Computed values

## 4H-SiC (#186), complex formed by a C self-interstitial and interstitial F, in its lowest form at each charge
r²SCAN results
remark: the spin is unsure; not checked against measurements
trace of the relaxation volume tensor for q = -1, E_F at the VBM: 17.8 Å³
relaxation volume ΔV_rel of the -1 charge state, Fermi energy at the conduction band edge: 17.4 Å³
formation energy shift per percent of tensile biaxial (001) strain, q = -1, at E_F = E_V: -476 meV/%
dE_f/dε for uniaxial stress ∥ [100] (ε > 0 in tension, q = -1, E_F = E_VBM, min. over orientations): -295 meV/%
maximum strain derivative of the defect formation energy over orientations, uniaxial tension along [100], charge state -1, Fermi level at the VBM: -139 meV/%

## AlAs, vanadium dopant on an Al site, net spin 2 μB at charge 0 and 3 μB at charge -1
DD-r2SCAN results
transition level ε(−/0) measured from the VBM: 1.76 eV
transition level ε(−/0) measured down from the CBM: 0.58 eV

## T-phase (P4mm) BaTiO3 (001) layer between two grounded Pt (001) contacts, 17 cation planes thick, ending in BaO, fcc Pt strained to fit the film, abrupt single-domain model, with La in place of all the outermost cations at its top interface, polarized away from the top interface
PBEsol on r2SCAN+rVV10 geometries results
remark: the same calculation in HSE06 missed its lab check
n-type Schottky barrier with polarisation pointing away from the interface: 0.86 eV
electron SBH at the interface on the head side of the polarization vector: 1.02 eV
hole injection barrier at the electrode from which the polarization points away: 0.97 eV
φ_Bp at the interface where P points from the film into the electrode: 0.81 eV

## the gas-phase ion-pair formation e⁻ + ZrCl2(OiPr) → ZrCl2⁻ + OiPr⁺ (rearranged) + e⁻
CCSD(T)//ωB97X-D3(BJ) results
remark: not checked against measurements
reaction threshold energy from thermochemistry at 0 K: 9.61 eV

## bare monoclinic HfO2(001), Al atom (bonded to 3 C, and to O of the surface) of intact adsorbed AlMe3, coverage 0.95 per nm²
PBEsol ΔSCF on r2SCAN+rVV10 geometries results
remark: its lab check passed, but had no case like this; the surface is metastable, as it has a lower form; its calibration, in a metal, may not carry over; at best metastable, as a reacted form is lower
Al 2p3/2 core ionization energy (relative to the vacuum level of the surface with no adsorbate, calibrated using one experimental peak): 78.10 eV

## reaction of HF with Ge(OH)3–OGe(OH)3 (model compound for GeO2) that cleaves the Ge–O linkage in aqueous solution, 4 further explicit waters, etchant at 1 mol/L, associative path
LC-ωPBE-D3(BJ)/SMD//B3LYP-D4 results
remark: this method missed its lab check
Gibbs free energy of the reactant complex relative to the separated reactants at 25 °C: 18.3 kJ/mol
Gibbs free energy of the first transition state (Ge-F bond formation) relative to the separated reactants at 25 °C: 33.8 kJ/mol
ΔG(INT) vs. separated reactants (adduct, 25 °C): 16.3 kJ/mol
Gibbs free energy of TS2 (Ge–O bond cleavage with H transfer) relative to the separated reactants at 25 °C: 40.7 kJ/mol
Gibbs free energy of the product complex relative to the separated reactants at 25 °C: 14.5 kJ/mol

## uncovered (111) face of rhodium, surface Rh atom (bonded to H and 9 Rh, and to N of the adsorbate; 0.2 Å above the adsorbate-free surface's top heavy atom) beside the adsorbed product of the step NH3 → NH2* + H* (NH3 dissociates at a bond to H), coverage 1.01 per nm²
r2SCAN ΔSCF on r2SCAN+rVV10 geometries results
remark: the product may have lower forms
Rh 3d5/2 BE (vs. E_F, one-point calibration to experiment): 307.22 eV
Rh 3d5/2 relative binding energy (substrate line set to zero): 0.00 eV
Rh 3d5/2 CLS in the initial-state approximation, relative to the substrate peak: -0.16 eV
final-state (screening) contribution to the Rh 3d5/2 binding energy shift from the substrate line: 0.16 eV

## reaction Co(acac)2* → Co(CH3C(O)CHC(CH2)O)(acac)* + H* on Si-terminated CoSi2(111) precovered with 2.7 acac per nm², 1.49 nm² cell, acac: acetylacetonate
r2SCAN+rVV10//rev-vdW-DF2 results
remark: the same calculation in rev-vdW-DF2 missed its lab check on clean surfaces' barriers; an adsorbed state may be short-lived; the barrier may be far too high, as the path may not begin at the reactant's lowest pose; the surface itself rearranges; the layer rearranges into a higher form than its reference, and a lower one may exist; the search may have missed a lower arrangement of the layer; may be bound too weakly, as this method favours another spin
activation energy from the adsorbed reactant: 1.90 eV

## a-GeO2, one triplet O2 molecule, at one cell's bottleneck, in a ring of 7 Ge and 7 O atoms, centred 2.24 Å from the nearest atom of the undisturbed glass, closest contact O to O 2.53 Å, at the transition state
r2SCAN+rVV10 results
remark: a learned potential made the glass; the search can miss sites where the gas takes an electron or reacts
QTAIM charge of the molecule: -0.05 e
fraction of the free-molecule spin retained on the molecule: 0.98
guest molecule bond length: 1.227 Å
largest shift in position of a host atom: 0.48 Å
glass-network distortion energy ΔE_dist: 0.27 eV

## amorphous In-Ga-Zn oxide (In:Ga:Zn = 3:1:2), O atom (bonded to 3 In and 1 Zn; 3.94 Å from the defect) at interstitial H (charge -1; as a hydroxyl; nearest metals In at 2.5 Å, In at 2.6 Å, Zn at 2.6 Å, Zn at 2.7 Å and Zn at 2.7 Å)
r²SCAN results
remark: not checked against measurements; a learned potential made the glass; metals trap two of the electrons, and in HSE06 such forms are almost never as stable as charge +1; includes a lasting rearrangement of the glass; without the cell's charged background, about 0.2 eV higher per unit of positive charge; with the core hole its sign may differ
initial-state ΔBE(O 1s) vs. the O mean in the defect-free film: 0.08 eV
O 1s BE shift (initial state only, same atom, defective minus pristine): 0.28 eV

## one Ag atom filling a single Ti vacancy 3.8 Å beneath the Si/Ti-terminated (0001) facet of Ti5Si3
BEEF-vdW on rescaled rev-vdW-DF2 geometries results
remark: the same calculation in rev-vdW-DF2 missed its lab check on pure metals
Ag-for-Ti substitution energy vs. solid silver and titanium: 2.34 eV

## hydrogen-terminated Si(110) surface with one H atom bonded to each topmost Si, reaction Si-H* + Ti(NMe2)4 → Si-Ti(NMe2)3* + HNMe2 (ligand exchange on a hydrogen-ended surface), 1.25 nm² cell
RPBE//r2SCAN+rVV10 results
remark: not checked against measurements
energy of the separated products relative to the separated reactants: 0.97 eV